Computed values

- Li2BaMg2Si2 [R-3m], Au substituting for Li, 1 in 14: DFT-r2SCAN density of electronic states g(E) within roughly 0.4 eV on either side of the Fermi level 0.131 states/eV per atom
- magnesium manganese(III) oxide [Fddd], Ti-for-Mn substitution, 1 of 8 replaced: DFT-r2SCAN cell parameter a 8.117 Å, b-axis lattice constant 8.238 Å, cell length c 9.128 Å, mean distance between the dopant and its 4 nearest neighbours 1.962 Å, relative change in volume per atom 0.428 %
- Ca2Pd4InSn [P-3m1], (10-10) surface, 7.9-Å-thick slab: DFT-PBEsol E_surf 1.3 J/m²
- W2Mo [Cmcm], (010) surface, 13.3-Å-thick slab: r2SCAN+rVV10 work function Φ 4.9 eV